First-principles data

Formula, Space group, System, Theory, Specific surface energy [J/m2]
La₂LuScO₆, "C2/m, monoclinic", (112̄) surface plane, r²SCAN, 1.10
C15 SrPd₂, -, "(111) surface plane, same facet, different termination", r²SCAN, 1.05
CsCl-type TlBr, Pm-3m, (211) surface, r2SCAN+rVV10, 0.30
LaLuAs, "I4/mmm, tetragonal", (001) surface plane, r2SCAN+rVV10, 0.86